Simulation summary

compound, symmetry, theory, bulk modulus B0 [GPa]
TaNi₂Si₃, P4̄m2, HSE06, 176
Li₄TeS₃, P1, PBEsol, 31
Sc₂RuCu₂, I4/mmm, PBEsol, 129
BaCaPd₄Zn₄, Cmmm, PBEsol, 80